HSE06 ΔSCF on r2SCAN+rVV10 geometries gives a surface Zn atom (bonded to 3 O, and to N of the adsorbate; 1.6 Å below the adsorbate-free surface's top heavy atom) beside intact adsorbed Sn(NMe2)4 on pristine surface of amorphous InGaZnO4 (coverage 0.86 per nm²) (remark: its lab check passed, but had no case like this; one small patch, and a learned potential made the glass) a Zn 2p3/2 binding energy shift relative to the substrate peak of 0.33 eV.

HSE06-D3(BJ)//r2SCAN+rVV10 predicts that tetrakis(dimethylamido)hafnium adsorbed on a full inhibitor layer of butanal (bound by butanal + H* → C4H9O*; 3.0 per nm²) on hydroxylated monoclinic ZrO2(-111) facet bearing 4.5 bridging OH groups per square nanometer (1.33 nm² cell) (remark: not checked against measurements) has a molecular ΔE_ads (negative for binding) of -0.86 eV.